Calculated properties

## CHCHCCHCH2CHC adsorbed on Pt(111)
rev-vdW-DF2 results
shortest adsorbate-to-substrate C–Pt bond distance: 1.96 Å
d_max(C-C) within the adsorbate: 1.53 Å